Computed values

At the PET-MAD-S 1.6 (machine-learned potential) level, the (110) surface plane of TaW2Mo4 (space group I4mm, no. 107) (11.1 Å film) shows a γ_surf of 3.11 J m⁻².
At the hybrid DFT (HSE06) level, Rb2LiAs (space group Cmcm) shows a calculated smallest direct gap of 1.402 eV.
At the DFT (r2SCAN) level, a (111)-oriented slab of ThPb3 (about 11 Å thick) shows an electronic density of states near the Fermi level (within about 0.2 eV) of 0.727 states/eV per atom.
According to DFT (r2SCAN), In_Pt in Pt2Si (space group I4/mmm, no. 139) (1 in 16) has a lattice parameter a of 3.950 angstrom, a lattice parameter c of 6.072 angstrom, a doped-site bond distance d_avg, averaged over the 10 nearest neighbours of 2.763 angstrom and a ΔV/V (per-atom volumes) of 2.197 %.
According to DFT-PBEsol, Cl substituting for Se (site 4 of 6) in a sheet of PdZrWSe6 (1 in 18) has an electronic density of states near the Fermi level (within about 0.4 eV) of 0.254 states/eV per atom.
At the DFT (r2SCAN) level, Ta_Nb in NbCo4Ni (space group F-43m, no. 216) (1 in 4) shows an electronic density of states near the Fermi level (within about 0.4 eV) of 1.070 states/eV per atom, a DOS spin polarization near E_F of -59.05 %, a net spin magnetization integrated over the cell of 24.84 Bohr magnetons and a highest spin magnetic moment among all atomic sites of 1.760 Bohr magnetons.
At the DFT (r2SCAN) level, the (10-10) surface of Ta2IrAl3 (space group P63/mmc) (8.9 Å film) shows an electronic density of states near the Fermi level (within about 0.2 eV) of 0.417 states/eV per atom.
According to MS-B86bl, a (100)-oriented slab of Pt4NiCu5 (about 13 Å thick (on the ordered crystal's own axes)) (remark: doubtful) has an electron work function of 4.84 eV.
According to DFT (r2SCAN), Cu_Zn in La2ZnVO6 (space group R-3, no. 148) (1 in 4) has a lattice parameter a of 5.600 angstrom, a lattice parameter c of 13.30 angstrom, a doped-site bond distance d_avg, averaged over the 6 nearest neighbours of 2.108 angstrom and a ΔV/V (per-atom volumes) of 0.088 %.
At the DFT (LDA) level, Sc2Cr2CSi2 (space group C2/m, no. 12) shows an electronic density of states near the Fermi level (within about 0.4 eV) of 0.462 states/eV per atom.
According to PBEsol+DMFT, a (001)-oriented slab of ordered ScTa0.5Nb0.5Ge (about 15 Å thick, with Zr for the outermost Sc) has a largest screened d-shell local moment in the paramagnetic phase of 0.096 Bohr magnetons, a highest instantaneous on-site magnetic moment of the d electrons of 1.700 Bohr magnetons and a quasiparticle mass enhancement of 1.016.
According to MEAM (force field), CoCu6 (space group R-3m, no. 166) has a volume of 11.7 Å³/atom.
At the r²SCAN+SOC level, MoRu2 (space group C2/m) shows an electronic density of states near the Fermi level (within about 0.2 eV) of 0.786 states/eV per atom.
According to r²SCAN+D4, a nanosheet of InSiTe3 (space group P-31m, no. 162) (2 layers) has an electron effective mass m* of 0.29 m_0.
At the AM05 level, the (101) surface plane of scheelite-type NaReO4 (9.8 Å film) shows an electron affinity χ of 3.17 eV.
At the LDA (VWN) level, Ag_Fe (next to 8 Fe) in D03-ordered Fe3Al (1 in 24) (remark: doubtful) shows a net spin magnetization integrated over the cell of 45.35 Bohr magnetons.
At the hybrid DFT (HSE06) level, the (100) surface plane of MgInAl (space group P4/nmm, no. 129) (9.3 Å film) shows a calculated band-gap energy of 0.00 eV.
At the DFT (r2SCAN) level, the (110) surface plane of ScHf4Rh5 (space group P4/mmm, no. 123) (4.6 Å film) shows a γ_surf of 1.59 J m⁻².
At the DFT-PBEsol level, Re substituting for Hf in Hf2Ge (space group I4/mcm) (1 in 16) shows a ΔE_sub of 1.40 eV.
According to DFT-PBEsol, the (110) surface of Hf3Mn2Ag (space group P4/mmm) (4.4 Å film) has an electronic density of states near the Fermi level (within about 0.2 eV) of 1.177 states/eV per atom, a DOS spin polarization near E_F of -32.82 % and a highest spin magnetic moment among all atomic sites of 1.695 Bohr magnetons.
According to DFT-PBEsol, Cd_Ga (site 1 of 3) in ordered Sc0.25In0.375Ga0.375N (space group P3m1, no. 156) (1 in 12) has a ΔE_sub of 2.95 eV.
At the DFT (r2SCAN) level, BaZn2Al5 (space group Immm, no. 71) shows a formation energy of -0.18 eV per atom.
At the DFT (r2SCAN) level, Ni_Cu (next to 3 Ag and 9 Cu) in Co2AgCu3 (space group P3m1, no. 156) (16.7% Ni) shows a lattice parameter a of 2.587 angstrom, a lattice parameter c of 12.64 angstrom, a doped-site bond distance d_avg, averaged over the 12 nearest neighbours of 2.597 angstrom and a ΔV/V (per-atom volumes) of -0.754 %.
At the HSE06+D3 level, a nanosheet of tetragonal BiOBr (space group P4/nmm, no. 129) (3 layers) shows a mean nearest-neighbour distance of 2.600 angstrom, a thickness t measured between outermost atomic centres of 22.82 angstrom and an average layer-to-layer distance of 8.565 angstrom.
At the vdW-DF3-opt2 level, ordered Ga0.4Al0.6As (space group Cm, no. 8) shows a calculated band-gap energy of 1.15 eV.
According to PET-OMAD-S (machine-learned potential), Pb substituting for Sb (site 1 of 2) in Sc8SnSb5 (space group I-4) (1 in 10) has a ΔE_sub of 1.01 eV.
At the DFT (r2SCAN) level, the (10-11) surface plane of Ta12Cr (space group R-3m, no. 166) (9.2 Å film) shows an electron work function of 4.11 eV.
At the DFT-PBEsol level, Sn_In (site 2 of 2) in Y9In3N2 (space group P-3m1, no. 164) (1 in 6) shows an electronic density of states near the Fermi level (within about 0.4 eV) of 0.697 states/eV per atom.
According to DFT (r2SCAN), the (100) surface plane of Ta3V2C5 (space group C2/m, no. 12) (8.9 Å film) has an electronic density of states near the Fermi level (within about 0.2 eV) of 0.319 states/eV per atom.
At the DFT-PBEsol level, the (11-20) surface plane of ordered Ga0.25Al0.75As0.5Sb0.5 (space group P3m1, no. 156) (6.3 Å film) shows a γ_surf of 0.59 J m⁻².
According to hybrid DFT (HSE06), Y_Al⁰ in YAlN2 (space group P-4m2, no. 115) (32-atom cell) has an average outward displacement of the defect's nearest neighbors of 0.282 angstrom and a maximum host-atom displacement of 0.288 angstrom.
At the OFR2 level, ZrNiGe (space group Pnma, no. 62) (remark: doubtful: it includes the strain energy of another functional's geometry) shows a formation energy of -0.82 eV per atom.